Simulation summary

[HSE06] La3TaS7 in Cmcm, +3% biaxial strain in the (001) plane, other dimensions held: calculated E_gap = 2.03 eV
[PBEsol] Mo2IrO6 in P-3m1, at 2.5 GPa (remark: not the ground state): calculated E_gap = 0.00 eV
[DSH] Li2TeCl6 in P-31m, +1.5% uniaxial strain along [1-100]: calculated E_gap = 4.50 eV
[HSE06] Li2BaSiO4 in I-42m: calculated E_gap = 6.41 eV